First-principles data

At the HSE06 level, the (100) surface of VIr8 (I4/mmm) (8.1 Å film) shows a work function of 4.6 eV.
According to HSE06, the (110) surface plane of cubic RuPdGa₂ (Fm3̄m) (10.7-Å-thick slab) has a work function of 4.8 eV.
According to r2SCAN, a (100) film of HfZrZn₄ (thickness ≈ 8 Å, indexed as {11-20} in the underlying hexagonal cell, Hg substituted for the outermost Zn) has a work function of 4.9 eV.
At the r2SCAN level, the (110) surface plane of MnP-type PdGe (9.1-Å-thick slab) shows a work function of 4.5 eV.